Calculated properties

Within HSE06, Mg on Si's site next to interstitial F in α-quartz SiO2 (P3221) (charge -2, spin 1/2, about C1 symmetry, nucleus: O with 1 Si at 1.67 Å and 1 Mg at 2.19 Å, part of the defect and with the most spin) is found to have a ¹⁷O Fermi contact term of -43.7 MHz, an anisotropic part b of the ¹⁷O hyperfine interaction (A∥ = a_iso + 2b) of -132 MHz, a ¹⁷O quadrupolar coupling constant C_Q of -13.6 MHz, an asymmetry of the EFG tensor of 0.30, a net spin within the atom's Voronoi cell of 0.850 electrons and an atomic s spin population ρ_s (PAW sphere) of 0.012 electrons.